Calculated properties

Br2Cl3Na5 (space group C2/m), (001) facet, slab thickness = 12.8 Å | DFT-PBEsol | surface energy: 0.2 J/m2
HfTiSi4 (space group F222), (110) surface, 8.5 Å film | RPBE (remark: doubtful: it includes the strain energy of another functional's geometry) | surface energy: 2.0 J/m2